{"formula": "thallium gallium fluoride TlGaF₆", "sg": "R3̄", "xc": "hybrid DFT (HSE06)", "calculated E_gap [eV]": 4.95}